First-principles data

Q: What does DFT (PBEsol) give for CoNi3Si4 (Pm) (on the lattice of CoNi3Ge4)?
A: The mean distance to the closest neighbouring atom is 2.317 Å and the average distance from the Si site to its first coordination shell is 2.449 Å.